Q: What does PBEsol give for the zirconium titanium silicide ZrTi7Si8 (Amm2) (-2.4% biaxial strain in the (100) plane, other dimensions held)?
A: The density of states within about 0.4 eV of the Fermi energy is 0.567 states/eV per atom and the average in-plane stress (tensile positive) is -7.978 GPa.

Q: What does PBEsol give for the indium copper oxide InCuO (Aem2) (-1% uniaxial strain along [100])?
A: The density of states within about 0.4 eV of the Fermi energy is 0.187 states/eV per atom and the energy difference ΔE with respect to the unstrained lattice is 0.074 meV per atom.

Task: estimate the r2SCAN+rVV10 result for AsAl3B2N6 (P3m1) (remark: doubtful).
Answer: density of states within about 0.4 eV of the Fermi energy 0.228 states/eV per atom

Q: What does revTPSS give for Sn6C5Ge (P3m1) (at 4 GPa)?
A: The density of states within about 0.4 eV of the Fermi energy is 0.150 states/eV per atom.

Task: estimate the PBEsol result for HfZr5N6 (Pmmm).
Answer: density of states within about 0.4 eV of the Fermi energy 0.314 states/eV per atom

Q: What does PBE give for the tantalum selenide Ta3Se8 (R-3)?
A: The density of states within about 0.4 eV of the Fermi energy is 0.471 states/eV per atom.

Q: What does PBEsol give for the tantalum tungsten molybdenum nitride Ta4WMo3N8 (C2/m) (+2.25% biaxial strain in the (010) plane)?
A: The density of states within about 0.4 eV of the Fermi energy is 0.423 states/eV per atom, the energy difference ΔE with respect to the unstrained lattice is 21.73 meV per atom and the average in-plane stress (tensile positive) is 14.57 GPa.

Q: What does LDA give for Mo2Se3Te5W2 (Pm) (-1.5% biaxial strain in the (001) plane)?
A: The density of states within about 0.4 eV of the Fermi energy is 0.300 states/eV per atom.

Q: What does PBEsol give for the tungsten molybdenum nitride W3Mo5N8 (P-3m1) (-3% biaxial strain in the (0001) plane)?
A: The density of states within about 0.4 eV of the Fermi energy is 0.373 states/eV per atom, the energy difference ΔE with respect to the unstrained lattice is 48.19 meV per atom and the average in-plane stress (tensile positive) is -26.59 GPa.

Q: What does LDA give for HfTi2TaSi8 (Pm) (at 8 GPa)?
A: The density of states within about 0.4 eV of the Fermi energy is 0.352 states/eV per atom.

Task: estimate the vdW-DF-cx result for the indium gallium telluride InGaTe2 (P4/ncc).
Answer: density of states within about 0.4 eV of the Fermi energy 0.115 states/eV per atom

Task: estimate the PBEsol+SOC result for alpha-AlC2Ti3.
Answer: density of states within about 0.4 eV of the Fermi energy 0.323 states/eV per atom

Q: What does r2SCAN give for the zirconium tantalum carbide ZrTa3C4 (C2/m) (-0.5% biaxial strain in the (001) plane)?
A: The density of states within about 0.4 eV of the Fermi energy is 0.271 states/eV per atom, the energy difference ΔE with respect to the unstrained lattice is 1.319 meV per atom and the average in-plane stress (tensile positive) is -3.579 GPa.

Task: estimate the WC result for intermetallic AuAg2Cu2In7 (P2) (-3% biaxial strain in the (001) plane).
Answer: density of states within about 0.4 eV of the Fermi energy 0.348 states/eV per atom

Q: What does PBEsol give for the zirconium hafnium silicide ZrHfSi4 (C2/m) (on the lattice of ZrTiSi4)?
A: The density of states within about 0.4 eV of the Fermi energy is 0.249 states/eV per atom.

Q: What does PBEsol give for intermetallic Ru3CoNi8 (Pmmm)?
A: The density of states within about 0.4 eV of the Fermi energy is 1.755 states/eV per atom, the spin polarization near the Fermi level is -3.55 % and the max. atomic spin moment m_s is 1.126 μB.

Task: estimate the MS2 result for the cobalt nickel silicide CoNi3Si8 (Pm-3m) (+0.8% biaxial strain in the (110) plane) (remark: doubtful).
Answer: density of states within about 0.4 eV of the Fermi energy 0.158 states/eV per atom

Task: estimate the AM05 result for the hafnium carbide Hf6C5 (C2/m) (+2.4% biaxial strain in the (001) plane).
Answer: density of states within about 0.4 eV of the Fermi energy 0.242 states/eV per atom

Q: What does vdW-DF-cx give for Au2Ge2Te5 (P-3m1) (P-3m1 order with 0% unlike pairs)?
A: The density of states within about 0.4 eV of the Fermi energy is 0.538 states/eV per atom.

Q: What does LDA give for intermetallic Ti3Mo3Co7 (R3m)?
A: The density of states within about 0.4 eV of the Fermi energy is 1.310 states/eV per atom.

Q: What does GFN1-xTB (tight binding) give for the tantalum molybdenum sulfide TaMo3S8 (P-6m2) (-1% biaxial strain in the (0001) plane) (remark: doubtful: it relaxed to a cell whose proportions differ from the given one's by over 8%)?
A: The density of states within about 0.4 eV of the Fermi energy is 0.211 states/eV per atom, the energy difference ΔE with respect to the unstrained lattice is 2.025 meV per atom and the average in-plane stress (tensile positive) is -1.964 GPa.

Q: What does r2SCAN give for the tungsten hafnium oxide WHf3O8 (C2/m)?
A: The density of states within about 0.4 eV of the Fermi energy is 0.505 states/eV per atom.

Task: estimate the PBE+U result for filled skutterudite EuP12Ru4 (remark: doubtful).
Answer: density of states within about 0.4 eV of the Fermi energy 0.270 states/eV per atom and spin polarization near the Fermi level 3.10 %

Task: estimate the r2SCAN+rVV10 result for the gallium vanadium phosphide Ga3V3P8 (P-6).
Answer: density of states within about 0.4 eV of the Fermi energy 0.376 states/eV per atom